We ran rVV10 on a freestanding sheet of Fe₂NbTe₃ (P2₁/m, No. 11) (1 layer) and found that its cleavage energy E_cl is 0.46 J/m^2. We ran HSE06 on the (112̄0) surface plane of AlCu₂FeO₄ (P3̄m1, No. 164) (4.2 Å film) (remark: doubtful: the result may owe much to the strain of another method's geometry) and found that its IP is 5.27 eV. When a chromium atom occupying a platinum lattice site (site 2 of 2) in HfPt₂Se₈Sn (P2/m, No. 10) (1 in 4) is calculated with rMS-RPBEl (remark: doubtful: it includes the strain energy of another functional's geometry), the energy of substitution is -0.47 eV. When Au₅Y (F4̄3m, No. 216) is calculated with SevenNet-l3i5 (machine-learned potential), the Hill-averaged shear modulus G_H is 23.44 GPa, the E_Hill is 66.09 GPa, the c11 is 141.2 GPa, the c12 is 112.0 GPa, the c44 is 32.23 GPa and the Poisson's ratio (Hill) is 0.409. When TaNb2Ru5 (Pbam) is calculated with LDA, the density of states within about 0.4 eV of the Fermi energy is 0.580 states/eV per atom. When a tin atom occupying a germanium lattice site (site 2 of 2) in Ge₂Si₅ (I4̄m2, No. 119) (25% Sn) is calculated with evGW@r2SCAN, the theoretical largest E_g near the Fermi energy is 0.709 eV and the theoretical gap between the highest occupied and lowest unoccupied levels is 0.709 eV. We ran LDA on Chevrel-phase Mo₆S₈Y (R3̄, No. 148) and found that its density of states within about 0.4 eV of the Fermi energy is 0.370 states/eV per atom. We ran HSE06 on the (101) surface plane of InRu₂Y₃ (P4/mmm, No. 123) (9.8 Å film) and found that its E_vac − E_F is 3.57 eV. When CdSe₅Sn₅Te (Cm, No. 8) is calculated with PBEsol, the ΔE_mix vs. C2/m Sn₅CdSe₆ and C2/m Sn₅CdTe₆ is 5.896 meV atom⁻¹. We ran r2SCAN on an arsenic atom occupying a selenium lattice site (site 2 of 5) in ordered Cd₀.₇₅Zn₀.₂₅Se₀.₆₂₅Te₀.₃₇₅ (P3m1, No. 156) (1 in 15) and found that its lattice constant a is 4.348 Å, its lattice parameter c is 28.86 Å, its ⟨d⟩ from the doped site to its 4 NNs is 2.575 Å and its lattice volume change on a per-atom basis is -0.134 %. We ran PBEsol on CaGe₆Mn₄ (I4̄2m, No. 121) and found that its net magnetization is 0.54 μB per atom. When a tantalum atom occupying a vanadium lattice site in silver metavanadate (AgVO₃) (C2/c, No. 15) (1 in 8) is calculated with HSE06, the ⟨d⟩ from the doped site to its 4 NNs is 1.852 Å and the lattice volume change on a per-atom basis is 1.973 %. When ordered PtNiGe₁.₂₅Si₀.₇₅ (Cm, No. 8) is calculated with r2SCAN+rVV10, the density of states within about 0.4 eV of the Fermi energy is 0.307 states/eV per atom. We ran r2SCAN+rVV10+SOC on AlPt₅ (P4/mmm, No. 123) (remark: doubtful: it includes the strain energy of another functional's geometry) and found that its ΔE_f is -0.39 eV atom⁻¹. We ran HSE06 on a tellurium atom occupying a bismuth lattice site (site 1 of 2) in Bi₂NaO₆Sc (R3, No. 146) (25% Te) (remark: doubtful) and found that its theoretical largest E_g near the Fermi energy is 1.663 eV, its theoretical gap between the highest occupied and lowest unoccupied levels is 0.860 eV, its net spin magnetic moment per cell is 1 μB and its largest on-site spin moment is 0.188 μB. When a neutral tellurium-on-germanium antisite defect (site 1 of 3) in ordered Sn₀.₅Ge₀.₅Te (C2, No. 5) (36-atom cell, from the pure elements) is calculated with r2SCAN (remark: doubtful), the E_form is 0.74 eV. We ran r2SCAN on Na₁₆SbSe₁₅ (P3m1, No. 156) and found that its largest on-site spin moment is 0.280 μB. When Bi substituting for Se (site 3 of 4) in AuPSe4 (P-1) (1 in 24) is calculated with r2SCAN+D3(BJ), the energy of substitution is 0.85 eV. We ran HSE06 on a neutral vacant rhodium site in AlRh₂Sc₃ (P4/mmm, No. 123) (24-atom cell) and found that its density of states within about 0.4 eV of the Fermi energy is 0.418 states/eV per atom. When the (010) surface of Zr3TiO8 (Cmmm) (10.2 Å film) is calculated with HSE06, the theoretical E_gap is 3.34 eV. When a gallium atom occupying a cadmium lattice site in AgCdCuSiTe₄ (I4̄, No. 82) (1 in 5) is calculated with RS-DDH (remark: doubtful: the k-mesh, or the interpolation on it, may be too coarse), the theoretical largest E_g near the Fermi energy is 0.287 eV, the net spin magnetic moment per cell is 1 μB and the largest on-site spin moment is 0.083 μB. When the (112̄0) surface plane of PbSe₂Sr (R3̄m, No. 166) (8.7 Å film) is calculated with MS0 (remark: doubtful: it includes the strain energy of another functional's geometry), the γ_surf is 0.48 J/m^2. We ran HSE12s on Ag8Si (C2/m) (remark: doubtful) and found that its density of states within about 0.4 eV of the Fermi energy is 0.224 states/eV per atom. We ran r2SCAN on Ag₄Bi₃Mg₄Sb (I4mm, No. 107) and found that its density of states within about 0.4 eV of the Fermi energy is 0.169 states/eV per atom and its ΔE_mix vs. P4/nmm MgAgBi and P4/nmm MgAgSb is 4.439 meV atom⁻¹. When P₂Se (P2₁/m, No. 11) is calculated with r2SCAN+D3(BJ), the lattice constant a is 5.252 Å, the unit cell dimension b is 3.384 Å and the lattice parameter c is 7.441 Å. When a neutral Ti vacancy (13-fold site) in Ti3Ni4Si4 (C2/m) (33-atom cell, from the pure elements) is calculated with r2SCAN, the E_form is 3.70 eV. When the (101̄1) surface plane of C₃Cr₂Ti₂ (R3̄m, No. 166) (7.6 Å film) is calculated with PBEsol, the E_vac − E_F is 4.55 eV. When MgCdZn4S6 (R3m) is calculated with HSE06, the theoretical largest E_g near the Fermi energy is 2.819 eV and the theoretical gap between the highest occupied and lowest unoccupied levels is 2.819 eV. We ran r2SCAN on As₃Ga₆NP₂ (Pm, No. 6) and found that its lattice constant a is 6.628 Å, its unit cell dimension b is 3.825 Å and its lattice parameter c is 9.349 Å. We ran SOGGA on a freestanding sheet of CuC₃NH₄I (P1̄, No. 2) (1 layer) and found that its electron affinity χ is 3.39 eV. When a sodium atom occupying a strontium lattice site (8-fold site) in β-strontium orthosilicate (1 in 8) is calculated with DD-r2SCANH, the theoretical largest E_g near the Fermi energy is 4.205 eV, the theoretical gap between the highest occupied and lowest unoccupied levels is 3.381 eV, the net spin magnetic moment per cell is 1 μB and the largest on-site spin moment is 0.475 μB. When the (110) surface plane of Cr₂TaW (Fm3̄m, No. 225) (6.4 Å film) is calculated with HSE06, the theoretical E_gap is 0.00 eV.